Computed values

SrCa3Mg8 (P3m1)
functional: r2SCAN meta-GGA
remark: doubtful: it includes the strain energy of another functional's geometry
energy of mixing from SrMg2 and CaMg2 in the P63/mmc structure: 3.253 meV/atom